rVV10 predicts that Hf2 Pt1 S5 Se1 (No. 156) (+1% uniaxial strain along [1-100]) (remark: without LO-TO splitting) has a highest optical phonon frequency at Γ of 317 cm-1.
HSE06 predicts that C1 Ga1 O1 Y1 (No. 166) (-1.5% uniaxial strain along [1-100]) has a calculated lowest direct bandgap of 2.511 eV.
LDA gives Heusler ZrNi2In (Fm-3m) a volume per atom of 14.7 Å3/atom.
r²SCAN predicts that Ni6 W1 Zn1 (No. 123) (-1% biaxial strain in the (001) plane) has a strain perpendicular to the (001) plane of 1.131 %.